Within r²SCAN, beta-GdH2 is found to have a largest magnetic moment from the spin density integrated over an atomic sphere of 6.93 Bohr magnetons. FrCrF4 (#189) was studied in r2SCAN+U, where its largest magnetic moment from the spin density integrated over an atomic sphere equals 2.35 Bohr magnetons. Cr2MnPd9 (P4/mmm) was studied in r²SCAN, where its largest magnetic moment from the spin density integrated over an atomic sphere equals 4.26 Bohr magnetons. Within r2SCAN+rVV10, Ba3SrAs2N (#71) is found to have a largest magnetic moment from the spin density integrated over an atomic sphere of 0.22 Bohr magnetons. RbKHgF6 (#156) was studied in r²SCAN, where its largest magnetic moment from the spin density integrated over an atomic sphere equals 0.57 Bohr magnetons. Ce2Sn5 (#65) was studied in r²SCAN, where its largest magnetic moment from the spin density integrated over an atomic sphere equals 0.99 Bohr magnetons. GdReB4 (Pbam) was studied in r²SCAN, where its largest magnetic moment from the spin density integrated over an atomic sphere equals 6.94 Bohr magnetons and its energy difference E_non-AM − E_AM between the most stable non-altermagnetic and altermagnetic orders equals -2.5 meV per magnetic atom. Within r²SCAN, VMoPt4 (#47) is found to have a largest magnetic moment from the spin density integrated over an atomic sphere of 1.16 Bohr magnetons. Cr3Fe3SiAs2 (P-62m) was studied in r²SCAN, where its largest magnetic moment from the spin density integrated over an atomic sphere equals 2.88 Bohr magnetons. Within r2SCAN+rVV10, FeVTe2 (#14) is found to have a largest magnetic moment from the spin density integrated over an atomic sphere of 2.90 Bohr magnetons and an energy difference E_non-AM − E_AM between the most stable non-altermagnetic and altermagnetic orders of -171 meV per magnetic atom. Within r2SCAN+U, SrIn2NpBr8 (P2/m) is found to have a largest magnetic moment from the spin density integrated over an atomic sphere of 3.03 Bohr magnetons. HfFeSb (P-62m) was studied in r²SCAN, where its largest magnetic moment from the spin density integrated over an atomic sphere equals 2.40 Bohr magnetons.